{"formula": "amorphous In-Zn oxide (In:Zn = 1:3)", "case": "19 O atoms (those within 4 Å of the defect) at an O vacancy with one H 3.5 Å away (charge -1; as H on metal; the missing O was bonded to 1 In and 3 Zn; the metals nearest to the vacant site are Zn at 1.5 Å, Zn at 2.0 Å, Zn at 2.1 Å, In at 2.1 Å and In at 3.5 Å)", "xc": "r2SCAN", "remark": "not checked against measurements; a learned potential made the glass; it may ionize in a larger cell; metals trap two of the electrons, and in HSE06 such forms are almost never as stable as charge +1; without the cell's charged background, about 0.2 eV higher per unit of positive charge", "mean initial-state O 1s core-level shift (CLS) in binding energy vs. the same atoms without the defect [eV]": -0.07}
{"formula": "amorphous indium gallium oxide with an atomic In:Ga ratio of 1:1", "case": "13 O atoms (those within 4 Å of the defect) at an O vacancy (charge +2; the missing O was bonded to 1 In and 2 Ga; nearest metals Ga at 2.2 Å, Ga at 2.3 Å, In at 2.5 Å, Ga at 2.8 Å and Ga at 3.6 Å)", "xc": "r2SCAN", "remark": "not checked against measurements; a learned potential made the glass; without the cell's charged background, about 0.2 eV higher per unit of positive charge", "mean initial-state O 1s core-level shift (CLS) in binding energy vs. the same atoms without the defect [eV]": 0.45}
{"formula": "amorphous-phase Ga2O3", "case": "14 O atoms (those within 4 Å of the defect) at an O vacancy holding one H (charge +1; as H on metal; the missing O was bonded to 3 Ga; nearest metals Ga at 1.9 Å, Ga at 2.1 Å, Ga at 2.1 Å, Ga at 3.0 Å and Ga at 3.2 Å)", "xc": "r2SCAN", "remark": "not checked against measurements; a learned potential made the glass; without the cell's charged background, about 0.2 eV higher per unit of positive charge", "mean initial-state O 1s core-level shift (CLS) in binding energy vs. the same atoms without the defect [eV]": 0.21}
{"formula": "amorphous indium gallium zinc oxide with an atomic ratio of In:Ga:Zn = 5:1:6", "case": "13 non-hydroxyl O atoms (those within 4 Å of the defect) at interstitial H (charge +1; as a hydroxyl; nearest metals Ga at 2.4 Å, In at 2.6 Å, Zn at 2.9 Å, In at 3.1 Å and In at 3.2 Å)", "xc": "r2SCAN", "remark": "not checked against measurements; a learned potential made the glass; without the cell's charged background, about 0.2 eV higher per unit of positive charge", "mean initial-state O 1s core-level shift (CLS) in binding energy vs. the same atoms without the defect [eV]": -0.06}
{"formula": "amorphous indium gallium zinc oxide with an atomic ratio of In:Ga:Zn = 3:2:1", "case": "11 non-hydroxyl O atoms (those within 4 Å of the defect) at interstitial H (charge +1; as a hydroxyl; nearest metals Ga at 2.4 Å, Ga at 2.6 Å, Ga at 2.6 Å, In at 2.6 Å and In at 2.9 Å)", "xc": "r2SCAN", "remark": "not checked against measurements; a learned potential made the glass; without the cell's charged background, about 0.2 eV higher per unit of positive charge", "mean initial-state O 1s core-level shift (CLS) in binding energy vs. the same atoms without the defect [eV]": 0.16}
{"formula": "amorphous In-Ga-Zn oxide (In:Ga:Zn = 10:1:1)", "case": "13 non-hydroxyl O atoms (those within 4 Å of the defect) at interstitial H (charge -1; as a hydroxyl; nearest metals Ga at 2.5 Å, In at 2.7 Å, In at 2.9 Å, In at 2.9 Å and In at 2.9 Å)", "xc": "r2SCAN", "remark": "not checked against measurements; a learned potential made the glass; metals trap two of the electrons, and in HSE06 such forms are almost never as stable as charge +1; without the cell's charged background, about 0.2 eV higher per unit of positive charge", "mean initial-state O 1s core-level shift (CLS) in binding energy vs. the same atoms without the defect [eV]": -0.02}
{"formula": "amorphous indium gallium oxide with an atomic In:Ga ratio of 1:5", "case": "12 non-hydroxyl O atoms (those within 4 Å of the defect) at interstitial H (charge -1; as a hydroxyl; nearest metals Ga at 2.4 Å, In at 2.6 Å, Ga at 2.7 Å, Ga at 2.9 Å and Ga at 2.9 Å)", "xc": "r2SCAN", "remark": "not checked against measurements; a learned potential made the glass; metals trap two of the electrons, and in HSE06 such forms are almost never as stable as charge +1; without the cell's charged background, about 0.2 eV higher per unit of positive charge", "mean initial-state O 1s core-level shift (CLS) in binding energy vs. the same atoms without the defect [eV]": -0.08}